Calculated properties

## wz-GaN:Be,Hf with 8.33% Be and 8.33% Hf as percentages of all cation sites, zero pressure, one Ga₄₀Be₄Hf₄N₄₈ SQS
r2SCAN results
remark: not checked against measurements
kt2 (electromechanical coupling): 2.2 %

## one additional C atom incorporated in an amorphous W₆₄B₂₀N₁₆ matrix, in one cell, at the most stable site, with nearby atoms B 1.63, W 2.22, W 2.23, W 2.28, W 2.32, W 2.33, W 2.33 Å away
r2SCAN results
remark: a most stable site has a host atom moved to another place, and a lower one may have been missed; a learned potential made the glass
vibrational frequency ν_min of C (lowest of 3 modes, fixed host): 477 1/cm
vibrational wavenumber of C in the frozen host (intermediate of three modes): 571 1/cm
highest of the three C vibrational frequencies with host atoms fixed: 687 1/cm

## 3-layer stack of α-In2Se3-type Ga2Se3 (fourfold side down) in AbBcA BaAcB AbBcA stacking, stacking listed bottom to top, anions in uppercase
rev-vdW-DF2 results
remark: not checked against measurements; rough, as the gap is nearly or fully closed
⟨φ⟩_2 − ⟨φ⟩_1 (layer averages of the electrostatic potential at the atoms, numbered from the lowest layer): -556.3 mV
⟨φ⟩_3 − ⟨φ⟩_2 (layer averages of the electrostatic potential at the atoms, numbered from the lowest layer): -497.3 mV

## TaN (P-6m2), Cd migration by the interstitial mechanism
optB86b-vdW on r2SCAN geometries results
remark: not checked against measurements; a lower, disordered structure isn't counted
migration barrier within the (001) plane: 2.21 eV
upper bound on the migration barrier for three-dimensional diffusion: 3.78 eV
formation energy of the highest transition state for Cd migration, referenced to bulk Cd: 17.26 eV

## bare Ir(111) surface, surface Ir atom (bonded to H and 9 Ir, and to N of the adsorbate; 0.3 Å above the adsorbate-free surface's top heavy atom) beside the adsorbed product of the step NH2* → NH* + H* (earlier: NH2 is adsorbed alone), 0.98 nm⁻² coverage
RPBE ΔSCF on r2SCAN+rVV10 geometries results
remark: the product may have lower forms
binding energy of the Ir 4f7/2 photoemission line (zero at the Fermi level, calibrated using one measured line): 60.86 eV
ΔEB(Ir 4f7/2) relative to the substrate line: 0.05 eV

## layered hexagonal (held flat) GaN with Be on 16.7% of the cation sites and Si on 16.7% of the cation sites, stress-free, one quasi-random Ga32Be8Si8N48 cell
r2SCAN+rVV10 results
remark: not checked against measurements
energy difference from the wurtzite phase, E − E_wurtzite: 489.0 meV per formula unit

## NH₃-assisted hydrolysis of the Ge–Ge bond in the germanium cluster model Ge(GeH₃)₂(OH)-GeH₃ in aqueous solution, with 3 extra explicit water molecules and 1 M etchant, via an associative route
LC-ωPBE-D3(BJ)/SMD//B3LYP-D4 results
remark: this method missed its lab check; in ωB97M-V/SMD it lies below a neighboring minimum, so is no barrier from that side
relative Gibbs energy of TS1 (Ge-O bond forming and H transfer, 25 °C, separated reactants taken as zero): 48.2 kJ/mol

## amorphous SiO₂ with 4.1 OH groups/nm², Mo atom (in Cl3Mo; bonded to 3 Cl, and to 2 O of the surface) of the adsorbed product of the step O-H* + O-MoCl4* → (O)2MoCl3* + HCl (earlier: MoCl5 binds at O-H and loses Cl as HCl), 0.69 nm⁻² coverage
r2SCAN on r2SCAN+rVV10 geometries results
remark: one small patch, and a learned potential made the glass; the surface is metastable, as it has a lower form; the product may have lower forms; less sure, as electrons probably drifted into a level that the hole pulls down
Bader charge of Mo with the core hole (hole charge included): 2.03 e
spin moment on the molybdenum atom in the core-hole final state: 0.71 μB
extra electrons in the adsorbate's Bader volumes with the core hole relative to the ground state (overestimate of charge transfer): 0.56

## Ru (P63/mmc), ordered alloy with Cd on 1 of 16 Ru sites, neutral Ru15Cd cell of symmetry P-6m2, in tension along [0001], other stresses relaxed
r2SCAN results
remark: not checked against measurements; run without spin, though a magnetic state lies lower at the highest stress; earlier instabilities weren't tested; the pure host has one before its peak
ideal tensile strength σ_ideal at the first Cauchy stress maximum: 30.0 GPa
engineering strain at the peak of the tensile stress–strain curve: 15 %
relative change in theoretical tensile strength σth vs. the pure host: -34.1 %

## amorphous Hf₂Si₂O₅N₂ network, reaction Hf-O + HCl → Hf-Cl + H-O of one molecule with one Hf-O bond, attack on Hf bonded to 6 O, cleaving one 1.96 Å bond to O that bridges 2 Hf at 147°, site chosen for low product energy
r2SCAN+rVV10 results
remark: this method missed its lab check on reaction energies; a learned potential made the glass; other bonds change too; the search is unsure in glasses with a metal; the molecule splits at another bond first; the attacked bond doesn't fully break
G(products) − G(reactants) at 25 °C with each gas at 1 bar: -1.34 eV
G(products) − G(reactants) at 400 °C with each gas at 1 bar: -0.73 eV
G(products) − G(reactants) at 900 °C with each gas at 1 bar: 0.05 eV

## hexagonal ZrB₂ (zirconium diboride) (P6/mmm, No. 191), (11-20)-oriented surface, AlB₂-type, 15.8 Å thick slab, relaxed (1×1) surface cell, cleaved between atomic layers 1.58 Å apart, both faces terminated by Zr and B, B atom 1.62 Å below the topmost atom
r2SCAN results
outward displacement from the ideal bulk position: 0.03 angstrom
magnitude of the lateral shift from the unrelaxed bulk position: 0.01 angstrom
partial charge from Bader analysis: -0.79 e
nearest-neighbor B-B distance: 1.766 angstrom

## amorphous 5:1:3 indium-gallium-zinc oxide, Zn atom (neighbours O at 1.90, 2.00 and 2.05 Å; H at 1.62 Å; nearest metal In at 2.75 Å; 1.62 Å from the defect) at an O vacancy holding one H (charge -1; as H on metal; the missing O was bonded to 3 In and 1 Zn; nearest metals In at 2.0 Å, In at 2.0 Å, Zn at 2.3 Å, In at 2.5 Å and In at 3.7 Å)
HSE06 on r2SCAN geometries results
remark: such values missed their lab check; a learned potential made the glass; it may ionize in a larger cell; metals trap two of the electrons, and in HSE06 such forms are almost never as stable as charge +1; the sign means little, as η is near 1
⁶⁷Zn NMR quadrupolar coupling parameter C_Q: -17.9 MHz
EFG tensor asymmetry: 0.91

## Ti5Si3 (P63/mcm), Mn5Si3-type structure, in tension along [10-10], other stresses relaxed
RPBE results
true stress at 1% elongation: 2.19 GPa
true stress at 2.5% elongation: 5.34 GPa
true stress at 5% elongation: 10.1 GPa
true stress at 7.5% elongation: 14.3 GPa
true stress at 10% elongation: 17.9 GPa
true stress at 12.5% elongation: 20.8 GPa

## YBr(H₂O)₇²⁺ (aq), eight-coordinate square antiprism, spin singlet
B3LYP-D4/C-PCM with no outer waters results
largest harmonic vibrational wave number ν̃: 3831 1/cm

## amorphous oxide of In and Ga in the atomic ratio 1:2, O atom (bonded to 2 In and 1 Ga; 2.36 Å from the defect) at interstitial H (charge -1; as a hydroxyl; nearest metals Ga at 2.3 Å, In at 2.5 Å, In at 2.5 Å, In at 2.8 Å and Ga at 3.1 Å)
LAK on r2SCAN geometries results
remark: such values missed their lab check; a learned potential made the glass; metals trap two of the electrons, and in HSE06 such forms are almost never as stable as charge +1; includes a lasting rearrangement of the glass
NQCC C_Q for ¹⁷O: 4.53 MHz

## amorphous oxide of Ga and Zn in the atomic ratio 1:1, O atom (of a hydroxyl; neighbours Zn at 2.04 Å (which has 4 O), Zn at 2.08 Å (4 O), Zn at 2.15 Å (4 O); H at 0.983 Å; 0.98 Å from the defect) at interstitial H (charge +1; as a hydroxyl; nearest metals Zn at 2.4 Å, Zn at 2.5 Å, Zn at 2.5 Å, Ga at 3.0 Å and Zn at 3.0 Å)
r2SCAN results
remark: not checked against measurements; a learned potential made the glass; without the cell's charged background, about 0.2 eV higher per unit of positive charge; with the core hole its sign may differ
initial-state oxygen 1s core-electron binding energy minus its mean value in the film without defects: 1.09 eV
initial-state oxygen 1s core-electron binding energy minus that of the same atom without the defect: 1.89 eV